Calculations on Ga2BeSiN4 (space group I-42m, #121) with DFT-LDA yield a conduction-band effective mass of 0.41 m_0.
Calculations on C7H6N4Te (space group P-1) with r2SCAN+D3(BJ) (remark: doubtful: the cell isn't fully relaxed) yield a conduction-band effective mass of 3.61 m_0.
With r2SCAN meta-GGA, we obtain for Zn2Ag3CuSi2S8 (space group P1, #1) (-2% uniaxial strain along [010]) a conduction-band effective mass of 0.24 m_0.
With rev-vdW-DF2, we obtain for SiSb4S7 (space group P-3m1, #164) (remark: doubtful: the gap is so narrow that the bands may be inverted) a conduction-band effective mass of 0.21 m_0.
With r2SCAN+D3(BJ), we obtain for NS3F (space group Pc, #7) a conduction-band effective mass of 1.21 m_0.
Calculations on YBO2Se (space group Cmc21, #36) (+1.2% uniaxial strain along [010]) with r2SCAN meta-GGA yield a conduction-band effective mass of 1.63 m_0.
With DFT (PBEsol), we obtain for Pb2NaYS4 (space group P2/m, #10) a conduction-band effective mass of 0.35 m_0.
With DFT (PBEsol), we obtain for InBi2S4I (space group C2/m, #12) a conduction-band effective mass of 0.35 m_0.
Calculations on TaGaSrO5 (space group C2/c, #15) (+1.5% uniaxial strain along [010]) with DFT (PBEsol) yield a conduction-band effective mass of 0.63 m_0.
Calculations on NaLa2TlSe3S (space group P1) with r2SCAN meta-GGA yield a conduction-band effective mass of 0.83 m_0.
With DFT (PBEsol), we obtain for ZnS (space group P63/mmc) a conduction-band effective mass of 0.22 m_0. Experiment gives ZnS (phase not stated) an electron mass of 0.28 m_e (300 K).
Calculations on KMgCuSe2 (space group P2/c) with HLE16 yield a conduction-band effective mass of 0.43 m_0.